Simulation summary

*ZnCl₂ → *ZnCl + *Cl on Rh(111) predosed with zinc to 11.9 atoms nm⁻² (A = 1.01 nm²) was studied in harmonic transition-state theory on rev-vdW-DF2 (remark: this method missed its lab check on clean surfaces' barriers; the surface itself rearranges), where its log10 of the reactive sticking coefficient at 300 °C equals 0.0.
Within harmonic transition-state theory on r2SCAN+rVV10//rev-vdW-DF2, the elementary step Si₂H₆_ad → 2 SiH₃_ad on Mo(110) with a Br precoverage of 3.6 × 10¹⁴ atoms/cm² (A = 1.12 nm²) (remark: the same calculation in rev-vdW-DF2 missed its lab check on clean surfaces' barriers; only an estimate, as no saddle converged; further bonds break past the saddle) is found to have a log10 γ (reaction probability per gas-phase collision with the surface, no blocking by the layer, 300 °C) of 0.0.
Within harmonic transition-state theory on RPBE//rev-vdW-DF2, the reaction chd* → cyclo[CH2CHCHCHCHCH]* + H* on Ir(111) precovered with 11.6 F per nm² (1.03 nm² cell, chd: 1,3-cyclohexadiene) (remark: any barrier to entering the layer is left out; may be too fast, as any rise to the separated fragments isn't counted) is found to have a log10 γ (reaction probability per gas-phase collision with the surface, no blocking by the layer, 300 °C) of -5.5.
Within harmonic transition-state theory on r2SCAN+rVV10//rev-vdW-DF2, the reaction Ru(acac)3* → Ru(CH3C(O)CHC(CH2)O)(acac)2* + H* on Ru(0001) precovered with 3.8 NH per nm² (1.59 nm² cell, acac: acetylacetonate) (remark: the same calculation in rev-vdW-DF2 missed its lab check on clean surfaces' barriers; any barrier to entering the layer is left out; may be too fast, as any rise to the separated fragments isn't counted) is found to have a log10 γ (reaction probability per gas-phase collision with the surface, no blocking by the layer, 300 °C) of 0.0.
Within harmonic transition-state theory on rev-vdW-DF2, the reaction AlCpI2* → AlI2* + (Cp)* on Al/Co-terminated CoAl(110) (remark: this method missed its lab check on barriers; the barrier may be far too high, as the path may not begin at the reactant's lowest pose; only an estimate, as no saddle converged) is found to have a log10 of the reactive sticking coefficient at 300 °C of 0.0.
Within harmonic transition-state theory on rev-vdW-DF2, Si₃H₈* ⟶ SiH₃SiHSiH₃* + H* at the Ni-terminated (100) facet of δ-phase Ni₂Si (lattice constants b < a < c) (remark: this method missed its lab check on barriers; the barrier may be too low, as DFT didn't follow the whole path; it probably has a faster way to split) is found to have a log10 of the reactive sticking coefficient at 300 °C of 0.0.
the elementary step Al(CH₃)₂Cl* → Al(CH₃)₂* + Cl* on the Al-terminated (001) surface of θ-phase CuAl₂ at a preadsorbed N coverage of 10.9 nm⁻² (A = 1.46 nm²) was studied in harmonic transition-state theory on r2SCAN+rVV10//rev-vdW-DF2 (remark: the same calculation in rev-vdW-DF2 missed its lab check on clean surfaces' barriers; the surface itself rearranges; may include a further rebuilding of the surface; any barrier to entering the layer is left out), where its log10 γ (reaction probability per gas-phase collision with the surface, no blocking by the layer, 300 °C) equals 0.0.
Within harmonic transition-state theory on RPBE//rev-vdW-DF2, the reaction Ni(acac)2* → Ni(CH3C(O)CC(CH3)O)(acac)* + H* on Al/Ni-terminated NiAl(110) precovered with 21.9 Ni per nm² (1.64 nm² cell, acac: acetylacetonate) (remark: the surface itself rearranges; may include the slab's own magnetism; the program warned about an electronic state; may be too fast, as any rise to the separated fragments isn't counted) is found to have a log10 of the reactive sticking coefficient at 300 °C of -18.1.
the reaction Ti(CH3CH(CH3)O)4* → Ti(CH3CH(CH3)O)3(CH3C(CH3)O)* + H* on Al-terminated Al3Ti(110) precovered with 5.9 CH3 per nm² (1.87 nm² cell) was studied in harmonic transition-state theory on optB88-vdW//rev-vdW-DF2 (remark: the same calculation in rev-vdW-DF2 missed its lab check on clean surfaces' barriers; the barrier may be too low, as DFT didn't follow the whole path; may be too fast, as any rise to the separated fragments isn't counted), where its log10 γ (reaction probability per gas-phase collision with the surface, no blocking by the layer, 300 °C) equals -18.6.
Within harmonic transition-state theory on RPBE//rev-vdW-DF2, scission of SiClI₃* into SiI₃* and Cl* on the (011) face of PtSi terminated by Si (axes b < a < c) (remark: the path may rise further; it probably has a faster way to split; only an estimate, as no saddle converged) is found to have a log10 of the reactive sticking coefficient at 300 °C of -8.6.
Within harmonic transition-state theory on r2SCAN+rVV10//rev-vdW-DF2, the splitting of surface-bound HCl into surface-bound Cl and H on (112)-oriented, Si-terminated tetragonal MoSi₂ predosed with nitrogen to a surface density of 9.7 atoms/nm² (A = 1.24 nm²) (remark: the same calculation in rev-vdW-DF2 missed its lab check on clean surfaces' barriers; the layer has a lower arrangement that the search missed; the barrier may be too high, as the path starts above the reactants' lowest state; the surface itself rearranges; may include a further rebuilding of the surface) is found to have a log10 γ (reaction probability per gas-phase collision with the surface, no blocking by the layer, 300 °C) of -3.3.
Within harmonic transition-state theory on optB88-vdW//rev-vdW-DF2, the reaction SiH3Cl* → SiH3* + Cl* on Si-terminated C54-TiSi2(111) precovered with 10.3 Cl per nm² (1.36 nm² cell) (remark: the same calculation in rev-vdW-DF2 missed its lab check on clean surfaces' barriers; the layer has a lower arrangement that the search missed; the barrier may be too high, as the path starts above the reactants' lowest state; the surface itself rearranges; counts from the reactant's rearranged layer; the top may be too high, as its layer is in a higher form than the reactant's; may include a further rebuilding of the surface) is found to have a log10 γ (reaction probability per gas-phase collision with the surface, no blocking by the layer, 300 °C) of -23.4.
Within harmonic transition-state theory on optB88-vdW//rev-vdW-DF2, the reaction SiH2Cl2* → SiH2Cl* + Cl* on Si-terminated CoSi2(111) precovered with 6.3 CH2CHCH2 per nm² (A = 1.12 nm²) (remark: the same calculation in rev-vdW-DF2 missed its lab check on clean surfaces' barriers; the layer rearranges into a higher form than its reference, and a lower one may exist; the search may have missed a lower arrangement of the layer; only an estimate, as no saddle converged) is found to have a log10 γ (reaction probability per gas-phase collision with the surface, no blocking by the layer, 300 °C) of -62.0.